crystal & space group & system & functional & remark & result \\
\hline
InGa2Ta3N8 & P4332 & no spin & r²SCANh & - & volume 12 Å³/atom \\
Ba6Ag2Zn & Fmmm & - & isotropic Eliashberg theory in r²SCAN & - & superconducting temperature by isotropic Eliashberg theory 0.0 K \\
tetragonal Mg5Ga3 & I4/mcm & - & r²SCAN & - & density 3.49 g/cm³; energy above competing phases 40 meV/atom; cohesive energy 2.26 eV/atom; states at Fermi level 0.39 per eV per atom \\
orthorhombic Tc5Si3 & Pbam & (001) slab & r²SCAN & - & surface energy 1.9 J/m2 \\
trigonal MnV5Cl12 & P-3m1 & temperature: 300 & r²SCAN+U+rVV10 & without scattering by spins & lattice thermal conductivity in its best direction at 300 K by the Boltzmann equation in r2SCAN+U 15.58 W/(m K); mean lattice thermal conductivity with one isotope of each element at 300 K by the Boltzmann equation in r2SCAN+U 10.87 W/(m K); lattice thermal conductivity along a at 300 K by the Boltzmann equation in r2SCAN+U 15.58 W/(m K); lattice thermal conductivity along b at 300 K by the Boltzmann equation in r2SCAN+U 15.58 W/(m K); lattice thermal conductivity along c at 300 K by the Boltzmann equation in r2SCAN+U 0.76 W/(m K) \\
tetragonal Be2SiC2 & P-4m2 & - & r²SCAN & - & density 2.87 g/cm³; energy above competing phases 241 meV/atom; cohesive energy 5.55 eV/atom \\
rhombohedral CaCu3V4O12 & R-3 & - & r²SCAN+U & - & bulk modulus 226 GPa \\
monoclinic MgInAlO4 & P2/m & - & HSE & - & calculated band gap 4.4 eV \\
Tm3O4F & C2/m & - & r²SCAN & - & density 9.66 g/cm³ \\
rhombohedral Ba6Y2CoTa3O18 & R-3 & (10-11) slab, spin-unpolarized & r²SCAN+rVV10 & - & surface energy 1.4 J/m2 \\
CdZnAs4 & P21/c & - & r²SCAN & - & net moment 0.0 μB/atom \\
TiTaRe2 & P4/mmm & - & Meep, on r²SCAN & - & wire grid's extinction ratio at 365 nm 54.5 dB; wire grid's transmittance at 365 nm 58 % \\
monoclinic yttrium digermanate (Y2Ge2O7) & C2/m & - & r²SCAN+rVV10 & - & shear modulus 49 GPa; Young's modulus 131 GPa \\
orthorhombic SnICl & Pmn21 & - & HSE & - & calculated band gap 2.8 eV \\
trigonal ScAl2C2 & P-3m1 & spin-orbit: if heavy & r²SCAN & - & resistivity at 300 K of a square wire 8 nm wide in r2SCAN, with any correction for spin-orbit coupling 22.1 μΩ cm \\
orthorhombic molybdenum sesquioxide (Mo2O3) & Pbcn & - & r²SCAN+U & - & largest atomic moment 1.69 μB; magnetisation 0.00 T; lead of parallel spins over the best other order -155 meV per magnetic atom \\